Computed values

## orthorhombic S4SrY2 in Cmcm, no. 63, Li_Sr
HSE06 results
transition level above valence band (+1/-1): 0.89 eV
transition level below conduction band (+1/-1): 1.35 eV

## rhombohedral Fe3Ge2V2 in R3m, no. 160, (10-11) surface plane, terminated by half a plane of Ge, with V beneath, from the bulk band edges
r2SCAN results
ionization energy: 4.42 eV